DFT results

Crystal; Symmetry; System; Functional; Remark; Formation energy [eV per atom]
Ta₈Ni₃Pt; P422, tetragonal; -; DFT-PBEsol; -; -0.30
C40 TaGe₂; -; -; DFT-r2SCAN; -; -0.19
Ni₃Ag₅Au₄In₄; P-43m, cubic; -; MACE-MPA-0 (machine-learned potential); -; -0.02
Al3Ga3PAs2Sb3; Cm; -; DFT-r2SCAN; -; -0.35
Hf₂ZrW₃N₆; P3, trigonal; -; DFT-HSE06; doubtful: it includes the strain energy of another functional's geometry; -1.09
KAcCl₄; P4/mmm, tetragonal; -; PET-OMat-S (machine-learned potential); -; -2.51
InAl₃P₂As₂; Cm, monoclinic; -; rSCAN; doubtful: it includes the strain energy of another functional's geometry; -0.61
CoNi₂Pt₂Pd; I-4m2, tetragonal; -; PET-OMat-S (machine-learned potential); -; -0.06
ordered HfS₁.₆Se₀.₄; C2/m, monoclinic; 2D sheet, layer count 1; HSE06+D3(BJ); doubtful: it includes the strain energy of another functional's geometry; -1.67
KAg3ZrSe2S2; Cmm2; -; MACE-MPA-0+D3(BJ) (machine-learned potential); -; -0.74
Nb₅S₄; I4/m, tetragonal; -; PET-MAD-S 1.6 (machine-learned potential); -; -1.03
CuHg₂AlTe₄; Pmn2₁, orthorhombic; -; DFT-PBEsol; -; -0.19
Y₂PtGa₂; C2/m, monoclinic; -; PET-OMAD-S (machine-learned potential); -; -0.94
MgCu₃O₄; Pm-3m, cubic; -; MACE-MPA-0 (machine-learned potential); -; -1.14
ordered W₀.₅Mo₀.₅S₂; Pc, monoclinic; -; PET-MAD-S 1.6+D3(BJ) (machine-learned potential); -; -1.04
Ba₂SrLu₄O₉; R32, rhombohedral; -; SevenNet-l3i5 (machine-learned potential); -; -3.27